First-principles data

Formula  Space group  System  Functional  Remark  Result
bare Mo(110)  -  band of the in-plane vibration of H bonded to three Mo (mixed with the up-and-down vibration of H bonded to three Mo; the higher in wavenumber of 2 such; one mode per cell) at the reacting site before the step F* + H* → HF (earlier: HF dissociates at a bond to H), 1.1 nm² cell  PBEsol  not checked against measurements  infrared intensity per cell for polarization perpendicular to the surface 0.6 km/mol
non-crystalline In–Ga–Zn oxide with [In]:[Ga]:[Zn] = 5:1:3  -  In atom (bonded to 5 O and 1 H; to 6 O without the defect; 2.03 Å from the defect) at an O vacancy holding one H (charge -1; as H on metal; the missing O was bonded to 4 In; nearest metals In at 1.8 Å, In at 1.9 Å, In at 2.1 Å, In at 2.8 Å and Ga at 3.7 Å)  HSE06 on r²SCAN geometries  such values missed their lab check, which had only other elements; a learned potential made the glass; it may ionize in a larger cell; metals trap two of the electrons, and in HSE06 such forms are almost never as stable as charge +1  ¹¹⁵In NMR quadrupolar coupling parameter C_Q -166 MHz
reaction Si2H6* + Cl* → SiH3SiH2* + HCl* on Ni-terminated δ-Ni2Si(100) (axes b < a < c) precovered with 5.7 Cl per nm²  -  1.05 nm² cell  optB88-vdW//rev-vdW-DF2  not checked against measurements; the layer rearranges into a higher form than its reference, and a lower one may exist; it may split as it lands; an adsorbed state may be short-lived; an adsorbate has partly split  reaction energy at infinite separation of the adsorbed species 0.11 eV
tetragonal Ru2Al3  I4/mmm  Li diffusing by the vacancy mechanism, on Ru's site, paired with a vacancy of Ru  r2SCAN  this method missed its lab check; an upper bound  activation energy of diffusion at a fixed vacancy concentration 2.90 eV
α-quartz SiO2(0001) slab at a geminal hydroxyl coverage of 9.7 OH/nm²  -  etch step (*O)SiF3 + FNO(g) → *ONO + SiF4(g) (FNO breaking the last Si-O back bond; once the site has reacted with 1 HF), 1.44 nm² cell  HSE06-D3(BJ)//r²SCAN+rVV10  r2SCAN+rVV10 missed its lab check on barriers; a lower path may exist  forward barrier from the adsorbed state 1.16 eV; E(TS) − E(separated reactants) 0.96 eV; reverse barrier from the adsorbed products 1.11 eV; effective barrier (largest energy rise from an earlier to a later state along the pathway, including desorption) 1.16 eV
the aqueous cleavage of the Si-O bond of Si(CH3)2(OH)-OSiH3 (a cluster model of a low-k organosilicate) by H3PO4 with H3O⁺  -  3 further explicit waters, etchant at 1 mol/L, its parts already together, direct path with no adduct  ωB97M-V/SMD//B3LYP-D4  this method missed its lab check; the change with temperature is unreliable  ΔG‡ at 80 °C (maximum rise in G from the reactants or any prior minimum) 99.8 kJ/mol; decadic logarithm of the Eyring–Polanyi rate per bond in s⁻¹ at 80 °C with the pre-formed etchant complex at 1 mol dm⁻³ -1.9; ΔG‡ at 160 °C (maximum rise in G from the reactants or any prior minimum) 117.0 kJ/mol; decadic logarithm of the Eyring–Polanyi rate per bond in s⁻¹ at 160 °C with the pre-formed etchant complex at 1 mol dm⁻³ -1.2
wurtzite AlN alloyed with Mg and Ti at 8.33% and 8.33% of the cation sites, respectively  -  (0001) film at +1% biaxial strain, one quasi-random Al40Mg4Ti4N48 cell, lowest unconstrained path found for polarization reversal in 48 formula units  HSE06 on r²SCAN+rVV10 geometries  not checked against measurements  ferroelectric switching barrier 73.5 meV per formula unit
Si vacancy near the relaxed Si0.25Ge0.75(001)/SiO2 interface  -  2.4 Å into the Si0.25Ge0.75 from interface 1, at a site bonded to 2 Ge + 2 Si  HSE06  one site in one model; the defect moves or rebonds away from this site; includes a wider rearrangement of the stack; its rebonding leaves an atom further out short of a bond; not converged with the cell's size; this method missed its lab check  energy of the -2/-3 transition level relative to the valence-band edge of Si0.25Ge0.75 0.77 eV; Ec − E(-2/-3), Si0.25Ge0.75 0.06 eV; -2/-3 trap level above the valence band edge of amorphous SiO2 5.13 eV; trap depth below the conduction band of amorphous SiO2, -2/-3 transition 2.34 eV